Calculated properties

| Crystal | Symmetry | Functional | Remark | Result | measured |
|---|---|---|---|---|---|
| Ta3NbSn | P4/nmm | r²SCAN | - | density 13.28 g/cm³; energy above competing phases 134 meV/atom; cohesive energy 6.71 eV/atom; states at Fermi level 0.88 per eV per atom | - |
| Ni12Zn3Si | Im-3m | r²SCAN | - | density 8.87 g/cm³; energy above competing phases 15 meV/atom; cohesive energy 4.25 eV/atom; states at Fermi level 0.60 per eV per atom | - |
| TaNb2N3 | P-6m2 | GGA-PBEsol | - | energy of formation -1.33 eV/atom | - |
| BiCu15CdZn8Ge7S32 | P-4 | r2SCANh | - | density 4.52 g/cm³; energy above competing phases 24 meV/atom | - |
| Lu7AgGe4O20 | P1 | r²SCAN | - | energy of formation -2.80 eV/atom | - |
| BaCaPd4Si4 | P4/nmm | r²SCAN | - | net moment 0.00 μB/atom | - |
| Ni8Zn3Si13 | R-3 | r²SCAN | - | net moment 0.00 μB/atom | - |
| hexagonal dysprosium sesquioxide | - | HSE | 4f levels left out | calculated least direct gap 6.03 eV | Dy2O3 (Ia-3): band gap = 4.8 eV |